First-principles data

compound; symmetry; functional; result
La2CaSbN; #123; r2SCAN+rVV10; "ωp 4.39 eV; rms electron group velocity at EF 5.45 ×10⁵ m/s; interconnect figure of merit ρλ 14.6 ×10⁻¹⁶ Ω m²; minimum plasma frequency 4.31 eV; ωp,max 4.54 eV; resistivity–mean free path product along the best axis 14.0 ×10⁻¹⁶ Ω m²"
AlRu5Hf4; #123; r²SCAN; "wavelength of the reflectance dip 460 nm; minimum reflectance of the dip 46 %"
Au2Ag; #63; r²SCAN; Fermi-level density of states 0.25 per eV per atom
FeCoF4; #14; r2SCAN+U; "Co 3d orbital occupancy per atom 7.1; occupied Co 3d band center relative to the valence band maximum -3.32 eV; Fe 3d orbital occupancy per atom 6.1; occupied Fe 3d band center relative to the valence band maximum -3.19 eV; F 2p orbital occupancy per atom 5.7; occupied F 2p band center relative to the valence band maximum -5.40 eV"
Mn2Cr; #164; r²SCAN; interband ε2 averaged over 800–2500 nm 29
Ir4PrB4; #86; r²SCAN; 16 component of the elastic stiffness tensor in Voigt notation 25.3 GPa
TaMnNi; Imma; r²SCAN; "elastic shear modulus 116 GPa; Young's modulus E 288 GPa; Poisson's ratio σ 0.24; density ρ 12.1 g/cm³; bulk modulus B 185 GPa; universal anisotropy index (5G_V/GR + KV/KR − 6) 0.11"
AlPt2TiSr; #119; r²SCAN; "ε1 at 633 nm 3.6; imaginary dielectric function ε2(633 nm) 17"
TiCaTlBr6; #15; r2SCAN+U+rVV10; "energy above the hull (EAH) 40 meV/atom; density ρ 4.25 g/cm³; ΔHf (incl. SOC) -1.566 eV atom⁻¹"
Pd2LaSb; #166; r²SCAN; formation energy from the elements -0.92 eV atom⁻¹
Ni3PtZn4; Pmmm; r²SCAN; average volume per atom 12.3 Å^3/atom
Cu3Mo2O10H2; #2; r²SCAN; B0 40 GPa
Cs3OAt; #194; r2SCAN+rVV10; "O NQCC (absolute value) 0.827 MHz; highest O NQR frequency 0.248 MHz; Vzz at the At nucleus 2.11 ×10²¹ V/m²; EFG asymmetry parameter η at the At site 0.00"
Ag11Ba3; #71; r²SCAN; "mean Bader atomic volume of barium 26.6 Å3; mean Bader atomic volume of silver 23.7 Å3"
ThRuIn; C2/m; r²SCAN; calculated Eg (with SOC) 0.00 eV
GaAg5Mg2; #55; r²SCAN; "NN Ag–Ga separation 2.79 Å; NN Mg–Ag separation 2.84 Å"
K2CsSbS4; #121; r2SCAN + SOC; "spin-orbit-induced spin splitting in the valence band 0.00 meV; conduction band spin-splitting energy 0.00 meV"
ordered ScSe0.2S0.8; #71; r²SCAN; "44 component of the elastic stiffness tensor in Voigt notation 35.9 GPa; 55 component of the elastic stiffness tensor in Voigt notation 105 GPa; 66 component of the elastic stiffness tensor in Voigt notation 36.0 GPa"
SnP2Se3S3; #146; r2SCAN+rVV10; B0 23 GPa
MoP; P-6m2; r²SCAN; "CIE L* 74; CIELAB a* 1; CIE b* -1; C* 2"
C11H9N5O8; #9; HSE06; "calculated minimum direct band gap 2.53 eV; calculated Eg (with SOC) 2.52 eV"
Pd5RuSc6; #65; r²SCAN; "CIE L* 70; CIELAB a* 4; CIE b* 8; C* 9"
Au2MnZr6; #189; r²SCAN; "absorption cross section per unit volume of a small sphere in water from 400 to 700 nm 15 μm²/μm³; absorption cross section per unit volume of a small sphere in water from 700 to 1350 nm 5.1 μm²/μm³"
ZnIn2TiO6; R3; r²SCAN; energy separation between the two highest valence bands 0.00 eV